{"compound": "boron subarsenide (B₆As)", "space_group": "R3̄m, no. 166", "system": "+1.5% [0001]/[112̄0] shear strain", "method": "PET-MAD-S 1.6 (machine-learned potential)", "strain energy [meV atom⁻¹]": 0.979, "shear stress component [GPa]": 2.257}
{"compound": "Bi₂GeO₅", "space_group": "Cmc2₁, no. 36", "system": "biaxially strained by +1.5% in the (001) plane", "method": "PBEsol", "strain energy [meV atom⁻¹]": 3.359, "average in-plane stress (tensile positive) [GPa]": 2.604}
{"compound": "C₅H₉NO₆S", "space_group": "P1̄, no. 2", "system": "uniaxially strained by +1.5% along [001]", "method": "PET-OMAD-S+D3(BJ) (machine-learned potential)", "strain energy [meV atom⁻¹]": 0.187, "uniaxial tensile stress (negative in compression) [GPa]": 0.397}
{"compound": "BaPb₃", "space_group": "R3̄m, no. 166", "system": "uniaxially strained by +1.5% along [0001]", "method": "r²SCAN", "remark": "doubtful", "strain energy [meV atom⁻¹]": 1.247}
{"compound": "fcc silver", "system": "biaxially strained by -1.5% in the (110) plane", "method": "HSE06", "remark": "doubtful", "strain energy [meV atom⁻¹]": 0.907}
{"compound": "InGaSSe", "space_group": "R3m, no. 160", "system": "biaxially strained by -0.8% in the (0001) plane", "method": "CHGNet 0.3.0+D3(BJ) (machine-learned potential)", "strain energy [meV atom⁻¹]": 0.549, "average in-plane stress (tensile positive) [GPa]": -0.470}
{"compound": "C₃H₁₂AlN", "space_group": "R3m, no. 160", "system": "biaxially strained by +1.2% in the (112̄0) plane", "method": "rVV10", "strain energy [meV atom⁻¹]": -0.050, "average in-plane stress (tensile positive) [GPa]": 0.128}
{"compound": "GaAl₂PAs₂", "space_group": "Imm2, no. 44", "system": "-3% biaxial (100) strain at constant perpendicular cell length", "method": "PET-OMat-S+D3(BJ) (machine-learned potential)", "strain energy [meV atom⁻¹]": 23.61, "average in-plane stress (tensile positive) [GPa]": -6.101}